Q: What does r²SCAN+rVV10 give for monoclinic NiTeSe2 (space group P21)?
A: The nearest neighbours (Ni–Se) is 2.26 Å and the nearest neighbours (Ni–Te) is 2.43 Å.